As dangling bond backed by one each of Al, Ga and In, with an S atom added, near the interface of Al2O3 on As-terminated In0.5Ga0.5As(001), in In0.5Ga0.5As, 0.8 Å from the lower As-terminated In0.5Ga0.5As(001)/Al2O3 interface (no. 2) / HSE06 (remark: one site in one model; the defect moves or rebonds away from this site; the site was built around H, so may be tight; a lower structure may be missing; the passivant also bonds to other atoms; a nearby site is lower; a lower state of another sort isn't counted; not checked against measurements) / passivation reaction energy (negative if exothermic) exchanging atoms with orthorhombic S8 (Fermi level at mid-gap of In0.5Ga0.5As): -0.38 eV / passivation reaction energy (negative if exothermic) from H2S, releasing H2 (Fermi level at mid-gap of In0.5Ga0.5As): 0.04 eV
O vacancy with added S near the interface of nitrided SiO2 on the polar faces of 4H-SiC, Si-face (0001) 4H-SiC/nitrided a-SiO2 interface 1, 0.9 Å on the SiO2 side / HSE06 (remark: one site in one model; not checked against measurements) / passivation reaction energy (negative if exothermic) exchanging atoms with orthorhombic S8 (Fermi level at mid-gap of 4H-SiC): -1.88 eV / passivation reaction energy (negative if exothermic) from H2S, releasing H2 (Fermi level at mid-gap of 4H-SiC): -1.45 eV
S-decorated regular Si-Si bond near the SiO2/Si(001) interface, 0.2 Å deep in a-SiO2, measured from interface 2 / HISS (remark: one site in one model; includes a wider rearrangement of the stack; not checked against measurements) / passivation reaction energy (negative if exothermic) exchanging atoms with orthorhombic S8 (Fermi level at mid-gap of Si): 0.48 eV / passivation reaction energy (negative if exothermic) from H2S, releasing H2, Fermi level at mid-gap of Si: 0.98 eV